Simulation summary

Task: estimate the MACE-MPA-0 (machine-learned potential) result for Cd substituting for Zn (site 2 of 2) in HgZnTe2 in P2 (1 in 6).
Answer: substitution energy 0.01 eV

Q: What does r²SCAN give for LiIn₂BiSe₂ in I-4m2?
A: The second-order elastic constant C44 is 20.00 GPa, the Poisson's ratio (Hill) is 0.303, the polycrystalline longitudinal sound velocity is 3.114 km s⁻¹, the polycrystalline shear wave velocity is 1.655 km s⁻¹ and the Θ_D (elastic) is 177.1 K.

Task: estimate the EAM (force field) result for the (10-10) facet of TiAl₂ in P6₃/mmc (slab thickness = 8.8 Å).
Answer: surface energy σ 1.05 J/m2

Task: estimate the rev-vdW-DF2 result for the I_{S} defect (site 1 of 3) in ordered HfS₀.₆Se₁.₄ in P3m1 (1 of 9 replaced).
Answer: calculated occupied-unoccupied gap 0.000 eV

Task: estimate the HSE result for Br substituting for N in WC-type MoN in P-6m2 (3.7% Br).
Answer: DOS within ~0.4 eV of E_F 0.448 states/eV per atom

Q: What does PET-OMat-S (machine-learned potential) give for the (100) facet of Ta₈Nb₃ in C2/m (slab thickness = 7.7 Å)?
A: The surface energy σ is 2.48 J/m2.

Q: What does r²SCAN give for the (100) facet of ZrIrSi in Pnma (slab thickness = 9.8 Å)?
A: The electron work function is 4.83 eV.

Task: estimate the r2SCAN+D3(BJ) result for VHfTaC₃ in I4mm.
Answer: ΔE_f -0.75 eV per atom